DFT results

1. Cd2ZnTeO6 (P21/c): r2SCAN+rVV10 energy of formation -1.42 eV/atom
2. WSeBr4 (No. 79): r2SCAN+rVV10 energy of formation -0.50 eV/atom
3. CsBaP (F-43m): r2SCAN+rVV10 energy of formation -0.73 eV/atom
4. YMgHgCd (No. 216): DFT-r2SCAN energy of formation -0.43 eV/atom
5. Ag2S (No. 29): DFT-r2SCAN energy of formation -0.13 eV/atom; vs experiment: Ag2S (orthorhombic, P21/c): formation enthalpy -32.61 kJ/mol
6. BaAuSnBi (No. 63): r2SCAN+rVV10 energy of formation -0.68 eV/atom
7. Y3Pt2Ge2Sb (No. 63): DFT-r2SCAN energy of formation -1.18 eV/atom
8. Tl2GeCl4 (No. 41): r2SCAN+rVV10 energy of formation -1.10 eV/atom
9. Pd3Se (I-42m): r2SCAN+rVV10 energy of formation -0.17 eV/atom
10. BaPb2S3 (No. 164): r2SCAN+rVV10 energy of formation -1.24 eV/atom
11. ZrNbSe (No. 129): DFT-r2SCAN energy of formation -0.95 eV/atom
12. Cs2Pt3Te2Se2 (No. 160): DFT-PBE energy of formation -0.67 eV/atom
13. MgCoH2 (P4/mmm): DFT-r2SCAN energy of formation -0.13 eV/atom
14. ScNbSnB2 (No. 156): DFT-r2SCAN energy of formation -0.70 eV/atom
15. AgInSe2 (No. 166): DFT-r2SCAN energy of formation -0.47 eV/atom; vs experiment: AgInSe2 (I-42d): formation enthalpy -241.8 kJ/mol
16. KRu2P2 (I4/mmm): DFT-r2SCAN energy of formation -0.74 eV/atom
17. OsBeGe (No. 129): DFT-r2SCAN energy of formation -0.08 eV/atom
18. Li3NbO4 (Pmn21): DFT-PBEsol energy of formation -2.45 eV/atom
19. Bi2Sb4Te3 (No. 164), spin-restricted: DFT-r2SCAN energy of formation -0.14 eV/atom
20. BaAlSi (No. 187): r2SCAN+rVV10 energy of formation -0.48 eV/atom
21. YZn2SbO6 (R3): DFT-HSE06 energy of formation -2.01 eV/atom
22. LiCe2N3 (Immm): r2SCAN+rVV10 energy of formation -1.36 eV/atom
23. LiIrSn2 (No. 225): DFT-PBEsol energy of formation -0.30 eV/atom
24. AgRh(CO3)2 (No. 148): r2SCAN+D4 energy of formation -1.13 eV/atom